We ran HSE06 hybrid DFT on RhCo5S8 [F-43m, No. 216] and found that its electronic part of the relative permittivity (ε_el) is 16.6, its refractive index is 4.07, its double refraction is 0.000, its R (below E_g) is 0.367 and its electronic polarizability is 42.3 Å³ per formula unit.
We ran r2SCAN meta-GGA on Cr5ZnSe8 [F-43m, No. 216] (at 300 kelvin) and found that its phonon frequency at which cumulative κ_lat reaches 50% of the total is 42 cm⁻¹ and its phonon frequency at which cumulative κ_lat reaches 90% of the total is 96 cm⁻¹.
When NaNO [P2_1/c, No. 14] is calculated with r2SCAN meta-GGA, the static relative permittivity is 6.9.
When ZnGa2GeN4 [I-42m] is calculated with r2SCAN meta-GGA, the electronic part of the relative permittivity (ε_el) is 5.57, the lattice contribution to the static dielectric constant is 4.44, the refractive index is 2.36, the double refraction is 0.006, the R (below E_g) is 0.164 and the electronic polarizability is 13.1 Å³ per formula unit.